Simulation summary

* glassy InGaZnO<sub>4</sub>, Ga atom (bonded to 4 O; 3.84 Å from the defect) at an O vacancy holding one H (charge +1; as H on metal; the missing O was bonded to 1 Ga and 2 Zn; nearest metals Zn at 1.8 Å, Zn at 2.6 Å, Ga at 3.5 Å, Zn at 3.6 Å and Zn at 3.6 Å): LAK on r2SCAN geometries (remark: such values missed their lab check; a learned potential made the glass; includes a lasting rearrangement of the glass) ⁷¹Ga quadrupolar coupling constant C_Q -15.6 MHz